wurtzite AlN alloyed with B and Gd at 4.17% and 4.17% of the cation sites, respectively (no applied stress, one quasirandom Al44B2Gd2N48 supercell, lowest-energy route found for polarity inversion of 48 f.u., path unconstrained) was studied in DFT (PBEsol) (remark: not checked against measurements), where its polarization switching barrier equals 76.6 meV per formula unit.
Ca on Zr's site next to Ta on Zr's site in monoclinic ZrO2 (space group P21/c) (charge 0, spin 1/2, about C1 symmetry, nucleus: Ta with 7 O at 1.85 to 2.27 Å, part of the defect, 4.4 Å from the atom with the most spin) was studied in DD-PBE0 on HSE06 geometries (remark: this charge is never the stable one), where its atomic spin population (Voronoi partitioning) equals 0.000 electrons.
Within DFT (r2SCAN), a Pd_Nb center in tetragonal Nb4N3 (space group I4/mmm) (most favorable crystallographically distinct site, rich conditions limited only by the pure elements or spontaneous vacancies, no other intermetallics or compounds included) (remark: not checked against measurements) is found to have a defect formation energy of dissolved Pd, Nb-rich chemical potentials, bulk Pd reference of 2.37 eV and a defect formation energy of dissolved Pd, N-rich chemical potentials, bulk Pd reference of 0.74 eV.
A Si atom (bonded to 2 F, and to 2 Si of the surface) of intact adsorbed SiF2 on clean C54-TiSi2(001) (coverage = 0.64/nm2) was studied in r²SCAN+rVV10 (remark: the thin slab distorts; the surface is metastable, as it has a lower form; a bond of the surface opens), where its shortest Si–F bond length equals 1.60 Å, its longest Si–F bond length equals 1.73 Å, its shortest bond length Si-Si (to the surface) equals 2.28 Å, its longest bond length Si-Si (to the surface) equals 2.29 Å and its z coordinate relative to the highest non-hydrogen atom of the slab without adsorbate equals 1.8 Å.
Within DFT (r2SCAN), cubic hafnium(IV) carbide (space group Fm-3m) ([110] tensile deformation with full transverse and shear relaxation) is found to have a relative change in volume ΔV/V0 under 1% tensile strain of 0.6 %, a relative change in volume ΔV/V0 under 2.5% tensile strain of 1.5 %, a relative change in volume ΔV/V0 under 5% tensile strain of 3.1 %, a relative change in volume ΔV/V0 under 7.5% tensile strain of 4.7 %, a relative change in volume ΔV/V0 under 10% tensile strain of 6.4 % and a relative change in volume ΔV/V0 under 12.5% tensile strain of 8.0 %.
Within r²SCAN+rVV10//rev-vdW-DF2, the reaction Ir(C2H4)2(acac)* → Ir(CH3C(O)CC(CH3)O)(C2H4)2* + H* on Ir(111) precovered with 6.2 CH3 per nm² (1.61 nm² cell, acac: acetylacetonate) (remark: the same calculation in rev-vdW-DF2 missed its lab check on clean surfaces' barriers; it binds differently on the clean surface) is found to have a change in apparent activation energy relative to the clean surface, both measured from the gas phase of 2.37 eV.
Within DFT (r2SCAN), a Ga atom (bonded to 4 O; to 5 O without the defect; 2.85 Å from the defect) at an O vacancy holding one H (charge -1; as H on metal; the missing O was bonded to 3 Ga; nearest metals Ga at 1.2 Å, Ga at 1.8 Å, Ga at 2.8 Å, Ga at 2.9 Å and Zn at 3.5 Å) in amorphous Ga-Zn oxide (Ga:Zn = 2:1) (remark: not checked against measurements; a learned potential made the glass; metals trap two of the electrons; without the cell's charged background, about 0.2 eV higher per unit of positive charge; with the core hole its sign may differ) is found to have an initial-state Ga 1s binding energy relative to the average for gallium in the defect-free film of 0.29 eV and an initial-state ΔBE(Ga 1s) vs. the same atom without the defect of 0.20 eV.
3.12 cat.% Sr-doped tetragonal HfO2 (P42/nmc) with 1.56% compensating plus 1.56% uncompensated vacancies on the O sites (zero stress, one Hf31SrO62 special quasirandom structure (SQS)) was studied in r²SCAN+rVV10 (remark: the tetragonal cell is distorted, and is tetragonal only on average), where its Sr effective coordination number equals 7.6, its mean bond length around Sr equals 2.518 Å, its Hf effective coordination number equals 6.6, its mean bond length around Hf equals 2.134 Å, its O effective coordination number equals 3.4 and its mean bond length around O equals 2.137 Å.
Within DFT (r2SCAN), Hf on Si's site next to Mg on Si's site in β-Si3N4 (space group P63/m) (charge 0) is found to have a N Bader charge (one atom, 3.2 Å from the defect center) of -2.31 e, a mean Bader charge on the 2 N atoms in the lower-valued of 2 groups at 3.3 Å from the defect centre of -2.30 e, a net Bader charge of one nitrogen atom located 3.3 Å from the center of the defect, for the higher-valued of 2 kinds of site there of -2.13 e, a Si Bader charge (one atom, 3.4 Å from the defect center) of 3.06 e, a Si Bader charge (mean of 2 atoms, 4.0 Å from defect centre) of 3.09 e and a Si Bader charge (mean of 2 atoms, 4.4 Å from defect centre) of 3.08 e.
polar orthorhombic HfO2 (space group Pca2_1) with 6.25% of the cations replaced by Sr and 12.5% by Nb (zero stress, one Hf26Nb4Sr2O64 special quasirandom structure (SQS)) was studied in DFT (LDA) (remark: not checked against measurements), where its BH equals 220 GPa and its Hill-averaged shear modulus equals 105 GPa.
Within RPBE//rev-vdW-DF2, the reaction Mo(CH2CHCH2)4* → Mo(CH2CHCH2)3* + CH2CHCH2* on Mo(110) precovered with 2.9 CH2CHCH2 per nm² (1.75 nm² cell) (remark: the layer rearranges into a higher form than its reference, and a lower one may exist; the search may have missed a lower arrangement of the layer; any barrier to entering the layer is left out; no saddle, and the path may rise further) is found to have a barrier along the proposed path, relative to the gas-phase reactant of 1.21 eV.
Within rev-vdW-DF2, subsurface interstitial F under the Si-terminated TaSi2(10-12) surface (the most weakly bound atom of an adsorbed layer of 4.9 F atoms/nm² (5 per cell), with the others left on the surface, most stable site up to 2.15 Å deep) (remark: a host atom moved far off its site) is found to have a height of the fluorine atom over the uppermost atoms of the pristine surface of -2.01 Å, a closest fluorine–silicon contact distance of 1.84 Å, a closest fluorine–tantalum contact distance of 2.26 Å, a shortest distance from this fluorine atom to another fluorine atom of the layer of 4.41 Å and a QTAIM charge of F of -0.91 e.
Within ωB97M-V//ωB97X-D3(BJ), the gas-phase dissociative electron attachment e⁻ + InCl2(hmds) → InCl(hmds)⁻ + Cl (hmds: bis(trimethylsilyl)amido) (remark: not checked against measurements) is found to have a thermochemical threshold Eth(0 K) of 0.94 eV.
an extra Ru atom in amorphous WO3 (charge +4, Fermi level at mid-gap, mean over cells' lowest sites) was studied in r²SCAN+rVV10 on r²SCAN geometries (remark: not checked against measurements; a learned potential made the glass; the glass settled further in some cells), where its E_sol (ref. bulk Ru) equals -1.31 eV and its solution energy relative to a free ruthenium atom equals -7.98 eV.
As on Al's site at the Al core of the 90° Shockley partial in AlAs (space group F-43m) (Burgers vector 1/6⟨112⟩, line along ⟨110⟩, glide plane (111), core structure: glide set, with the double-period reconstruction, one defect per 16.1 Å of line) was studied in DFT (r2SCAN) (remark: not checked against measurements), where its Fermi level above the bulk VBM at which the defect in the bulk changes between charge states +2 and +1 equals 0.39 eV and its Fermi level above the bulk VBM at which the defect in the bulk changes between charge states +1 and 0 equals 0.87 eV.
gaseous IrF2Cl (name: chlorodifluoroiridium) was studied in G0W0@ωB97X-D3(BJ)//ωB97X-D3(BJ) (remark: not checked against measurements), where its binding energy of occupied level 1 counted down from the HOMO, degenerate levels counted once equals 10.2 eV, its binding energy of occupied level 2 counted down from the HOMO, degenerate levels counted once equals 10.5 eV, its binding energy of occupied level 3 counted down from the HOMO, degenerate levels counted once equals 10.9 eV, its binding energy of occupied level 4 counted down from the HOMO, degenerate levels counted once equals 11.0 eV, its binding energy of occupied level 5 counted down from the HOMO, degenerate levels counted once equals 11.2 eV and its binding energy of occupied level 6 counted down from the HOMO, degenerate levels counted once equals 11.4 eV.